Computed values

compound, space group, system, method, result
Sc3PdGa2, -, "(101) film, about 9 Å thick ({310} on the underlying cubic axes)", DFT-PBEsol, lattice constant a 3.318 Å; lattice constant b 10.31 Å; mean distance to the nearest neighbour 2.742 Å; height between the outermost atoms 8.280 Å
La₄RuCu₃, #25, -, DFT-r2SCAN, bulk modulus 54 GPa